When Ba3Sn2O7 [I4/mmm] is calculated with r2SCAN, the ε∞ is 4.12, the wavenumber of the lowest optical phonon at the Γ point is 73 cm-1, the highest Γ-point phonon frequency including LO–TO splitting is 687 cm-1 and the average polar-mode frequency ⟨ω⟩ is 172 cm-1. We ran r2SCAN on AgScS2 [P63mc] and found that its ε∞ is 8.51. When K2PdTe2 [#71] is calculated with r2SCAN, the ε∞ is 7.05. When RbNaTiTe3 [#63] is calculated with r2SCAN, the ε∞ is 6.69. When Pt2TeCl2 [Ibam] is calculated with r2SCAN, the ε∞ is 7.51. We ran r2SCAN on PbGeBr2Cl2 [#1] and found that its ε∞ is 4.46. We ran r2SCAN on NbBO4 [#141] and found that its ε∞ is 5.47, its wavenumber of the softest optical phonon is 150 cm-1, its highest Γ-point phonon frequency including LO–TO splitting is 1143 cm-1 and its Pekar factor 1/ε∞ − 1/ε_0 is 0.123. Experiment gives SiO2 (P3221) an electronic permittivity of 2.4 (α-quartz). We ran r2SCAN on α-quartz SiO2 [P3221] and found that its ε∞ is 2.38, its wavenumber of the softest optical phonon is 129 cm-1, its highest Γ-point phonon frequency including LO–TO splitting is 1243 cm-1 and its Pekar factor 1/ε∞ − 1/ε_0 is 0.196. We ran r2SCAN on Na2CeSe3 [Cmmm] and found that its ε∞ is 6.72. When HgZn(SeCN)4 [#82] is calculated with r2SCAN, the ε∞ is 3.62, the wavenumber of the lowest optical phonon at the Γ point is 37 cm-1 and the highest Γ-point phonon frequency including LO–TO splitting is 2212 cm-1. We ran r2SCAN on lithium zinc phosphide [#186] and found that its ε∞ is 9.85. We ran r2SCAN on tetragonal barium peroxide [#139] and found that its ε∞ is 3.38.